Calculated properties

Compound	Symmetry	System	Functional	Calculated VBM–CBM gap [eV]
ordered Ba0.5Sr0.5O	P4/mmm, No. 123	at 3 GPa	HSE06@PBE	3.6
Mg3SeTe2	P3m1, No. 156	biaxially strained by -1% in the (0001) plane	GW (G₀W₀@PBE)	3.1
ordered ZnS0.5Se0.5	R3m, No. 160	-	DFT (PBE)	1.3
Si3Ge2Sn	P3m1	-0.5% biaxial strain in the (0001) plane	DFT (PBEsol)	0.1